First-principles data

Formula  Case  Functional  Remark  Result
CdTe (space group F-43m) doped with 2.3×10²⁰ cm⁻³ In occupying 1.56% of the Cd sublattice  ordered array of neutral impurities with -43m local symmetry, at the pure host's r2SCAN+rVV10 lattice parameters  r²SCAN  not checked against measurements  average bond length around In 2.878 Å; In offset from the regular lattice position 0.00 Å; mean nearest-neighbour distance at the substitution site in the pristine host 2.822 Å
Mo(110) (clean)  band of the C-H stretch of CH3 bonded to Ga and Mo (the higher in wavenumber of 2 such; one mode per cell) at the reacting site after the step GaMe3 → GaMe2* + Me*, supercell cross-section 1.1 nm²  rev-vdW-DF2  the product may have lower forms  ⟨d⟩ of the stretching bonds 1.102 Å
amorphous oxide of In and Zn in the atomic ratio 1:2  Zn atom (bonded to 4 O at 1.96 to 1.99 Å), defect-free, melt-quenched sample 5  r²SCAN  such values missed their lab check; a learned potential made the glass  ⁶⁷Zn quadrupolar coupling constant C_Q 13.3 MHz; quadrupole asymmetry parameter η 0.53
Zr(NEtMe)4 adsorbed on bare β-Si3N4(0001)  0.67 intact molecules per nm²  r2SCAN+rVV10  partly dissociated, with a bond stretched by over 18%; the surface is metastable, as it has a lower form  net QTAIM charge of the adsorbate -0.30 e; adsorbate-induced shift of the vacuum level -1.48 eV